DFT results

| Compound | Symmetry | Functional | Result |
|---|---|---|---|
| tetragonal Sr<sub>2</sub>CaGeO | P4/mmm, #123 | DFT (r2SCAN) | interband ε2 (0.5 eV) 6.6; interband ε2 (0.75 eV) 7.1; interband ε2 (1 eV) 7.3; interband ε2 (1.25 eV) 7.8; interband ε2 (1.5 eV) 8.1; interband ε2 (2 eV) 8.9 |
| orthorhombic NiSi (nickel monosilicide) | Pmmn, #59 | DFT (r2SCAN) | interband ε2 (3 eV) 13; interband ε2 (5 eV) 15 |